Simulation summary

* Zn$_{2}$SrF$_{6}$ (010) surface (space group C2/m, no. 12), 6.0 Å thick: HSE06 theoretical bandgap energy 6.7 eV
* GaMo$_{2}$C MAX phase (space group P6$_{3}$/mmc, no. 194), S at the C position, on 1 of 8 sublattice sites: SevenNet-l3i5 (machine-learned potential) substitutional energy 0.6 eV
* GaPtSi (space group P4/nmm, no. 129): r²SCAN a-axis length 4.078 Å, unit-cell parameter c 5.995 Å
* MgYGe (space group I4/mmm), (001) surface, 7.6 Å film: r²SCAN mean NN distance 2.967 Å, geometric slab thickness excluding atomic radii 5.011 Å, minimum interatomic distance 2.957 Å
* PtY$_{2}$Te, (11$\bar{2}$0) surface slab, ~12 Å thick, indexed on the ordered crystal's axes, outermost Pt replaced by Ir: GGA-PBEsol electron work function 3.6 eV
* Au$_{4}$MgSr$_{2}$Si$_{3}$ (space group P$\bar{4}$m2, no. 115), neutral Au self-interstitial, 40-atom supercell: MS-B86bl near-Fermi-level density of states (DOS, window half-width ≈ 0.4 eV) 0.358 states/eV per atom
* Au$_{2}$IrSc (space group P4/mmm, no. 123), neutral missing Au atom, 32-atom supercell: HSE06 near-Fermi-level density of states (DOS, window half-width ≈ 0.4 eV) 0.181 states/eV per atom
* LuCu2O4 (space group I41/a), Cd substituting for Cu, 1 in 8: MACE-MPA-0 (machine-learned potential) substitutional energy -0.1 eV
* Sc$_{6}$P$_{2}$S$_{3}$O (space group P$\bar{1}$, no. 2), Se at the P position, on 1 of 6 sublattice sites: GGA-PBEsol near-Fermi-level density of states (DOS, window half-width ≈ 0.4 eV) 0.410 states/eV per atom
* Rh$_{3}$Ti$_{4}$ (space group R$\bar{3}$, no. 148), neutral Rh antisite on the Ti site (next to 7 Rh and 1 Ti), 28-atom supercell: HSE06 near-Fermi-level density of states (DOS, window half-width ≈ 0.4 eV) 0.644 states/eV per atom
* VPd2Cu, (110) film, about 8 Å thick, with Ni for the outermost Cu: GGA-PBEsol net magnetic moment μ 0.3 μ_B/atom
* Lu$_{2}$S$_{2}$Te (010) surface (space group Immm, no. 71), 7.8 Å thick: LDA theoretical minimum direct band gap 1.826 eV
* GaNi$_{2}$La (11$\bar{2}$0) surface (space group R$\bar{3}$m, no. 166), 12.4 Å thick: r2SCAN+rVV10 surface energy γ 1.6 J/m²
* In$_{2}$Au (space group Fm$\bar{3}$m, no. 225), Gd at the In position, on 1 of 16 sublattice sites: PBEsol+U+SOC (remark: doubtful) near-Fermi-level density of states (DOS, window half-width ≈ 0.4 eV) 0.363 states/eV per atom
* Rh$_{2}$TaMg (110) surface (space group P4/mmm, no. 123), 6.4 Å thick: MACE-MPA-0 (machine-learned potential) surface energy γ 1.7 J/m²
* In$_{6}$NPSb$_{4}$ (space group Pmm2, no. 25), Sn at the Sb position (site 1 of 2), on 1 of 8 sublattice sites: SOGGA near-Fermi-level density of states (DOS, window half-width ≈ 0.4 eV) 0.196 states/eV per atom
* GeSiC (space group Cm, no. 8), B at the C position (site 1 of 2), on 1 of 12 sublattice sites: rev-vdW-DF2 (remark: doubtful: it includes the strain energy of another functional's geometry) substitutional energy -1.3 eV
* ScNiP (space group Pnma), (001) surface, 14.0 Å film: WC (remark: doubtful) electron work function 2.4 eV
* Lu$_{2}$O$_{3}$ (10$\bar{1}$1) surface (space group R$\bar{3}$c, no. 167), 9.2 Å thick: N12 E$_{vac}$ − E$_{VBM}$ 4.9 eV
* IrB$_{2}$ (001) surface (space group Pmmn, no. 59), 8.0 Å thick: r²SCAN mean NN distance 1.937 Å, geometric slab thickness excluding atomic radii 6.398 Å, minimum interatomic distance 1.675 Å
* Ga$_{3}$FeMg$_{2}$ (10$\bar{1}$0) surface (space group P6$_{3}$/mmc, no. 194), 13.5 Å thick: GGA-PBEsol near-Fermi-level density of states (DOS, window half-width ≈ 0.2 eV) 0.455 states/eV per atom, largest on-site spin moment 1.433 μB
* CaWO4 (space group I41/a), Te substituting for Ca, 1 in 8: HSE06 (remark: doubtful: two programs disagree under PBEsol) substitutional energy 9.2 eV
* Fe2CoPtB2 (space group Fmm2), (110) surface, 5.5 Å film: GGA-PBEsol electron work function 4.8 eV
* ScTaO4 (space group Pmn21), (100) surface, 3.9 Å film: HSE06 surface energy γ 0.5 J/m²
* Al$_{2}$Au$_{2}$Zr (space group P4/nmm, no. 129): GGA-PBEsol near-Fermi-level density of states (DOS, window half-width ≈ 0.2 eV) 0.453 states/eV per atom, Voigt–Reuss–Hill shear modulus 38.05 GPa, E$_{VRH}$ 104.5 GPa, second-order elastic constant C$_{11}$ 159.6 GPa, second-order elastic constant C$_{12}$ 121.2 GPa, second-order elastic constant C$_{13}$ 123.8 GPa
* Sn$_{2}$Nb$_{2}$ZrHf (space group I4mm, no. 107), neutral Nb antisite on the Sn site (next to 1 Hf, 4 Nb and 4 Zr), 30-site supercell, all Δμ = 0 relative to the elemental phases: r²SCAN E$_{f}$ 3.1 eV
* PdMnP (space group P4/nmm, no. 129), neutral missing Pd atom, 24-atom supercell: PBEsol+DMFT largest screened d-shell local moment in the paramagnetic phase 1.893 μB, max. d-shell μ$_{inst}$ 2.570 μB
* HgS (space group P42/mnm), Au substituting for Hg, 1 in 16: PET-OMat-S (machine-learned potential) substitutional energy 0.9 eV
* InSc$_{5}$YN$_{7}$ (space group Cm, no. 8), C at the N position (site 3 of 7), on 1 of 28 sublattice sites: GGA-PBEsol (remark: doubtful) total spin magnetic moment of the cell 0.346 μB, largest on-site spin moment 0.085 μB
* Al$_{5}$Ag$_{4}$Ni (space group Pm, no. 6), Si at the Al position (site 1 of 5), on 1 of 20 sublattice sites: BEEF-vdW substitutional energy 0.9 eV
* SnSc$_{2}$N (space group P6$_{3}$/mmc, no. 194), neutral N self-interstitial, 32-site supercell, all Δμ = 0 relative to the elemental phases: MACE-MPA-0 (machine-learned potential) E$_{f}$ -0.5 eV
* Zn$_{3}$CdS$_{3}$Se (space group Pma2, no. 28): HSE06 theoretical widest DOS gap near the Fermi level E$_{F}$ 2.643 eV, theoretical energy gap between occupied and unoccupied states 2.643 eV